formula & system & theory & remark & binding energy E$_b$ of the hafnium 4f7/2 level with respect to the vacuum level of the surface without adsorbates (calibrated to one measured line) [eV] \\
\hline
bare monoclinic HfO2(-111) & surface Hf atom (bonded to 6 O, and to Si of the adsorbate; 1.1 Å below the adsorbate-free surface's top heavy atom) beside the adsorbed product of the step SiCl3* → SiCl2* + Cl* (earlier: Si2Cl6 dissociates at its bond to SiCl3; SiCl3 = trichlorosilyl), coverage 0.76 per nm² & r2SCAN ΔSCF on r2SCAN+rVV10 geometries & its lab check passed, but had no case like this; its calibration, in a metal, may not carry over; the product may have lower forms; less sure for a transition metal in a compound & 21.56 \\